Computed values

## InMgI₂Cl [P4/mmm, no. 123]
hybrid DFT (HSE06) results
largest normal-mode wavenumber at the simulation cell's Brillouin-zone center: 344.5 cm⁻¹